PbSrSc4O8 [P-31m, No. 162] / SCAN+rVV10 (remark: doubtful) / hole mass (harmonic mean over directions): 3.280 m_e
scheelite ZrGeO4 / GLLB-SC (remark: doubtful) / hole mass (harmonic mean over directions): 1.647 m_e
ScAlBr6 [Fm-3m, No. 225], in the ScGaBr6 lattice / HSE (remark: doubtful) / hole mass (harmonic mean over directions): 1.005 m_e
NaLa2TaO6 [P21/c, No. 14], shear strain of +3% between the [010] and [001] directions / r²SCAN (remark: doubtful) / hole mass (harmonic mean over directions): 3.135 m_e
C16H10ZnN4O2 [P-1], at 6 GPa / r2SCAN+D3(BJ) (remark: doubtful: the cell isn't fully relaxed) / hole mass (harmonic mean over directions): 1.500 m_e
LaLuGeN2O2 [P3m1] / GGA-PBEsol (remark: doubtful) / hole mass (harmonic mean over directions): 1.661 m_e
C6H9N3S2 [P21, No. 4], pressurized to 0.5 GPa / r2SCAN+D3(BJ) / hole mass (harmonic mean over directions): 3.956 m_e
Al6S2OSe6 [Imm2, No. 44] / r²SCAN / hole mass (harmonic mean over directions): 1.983 m_e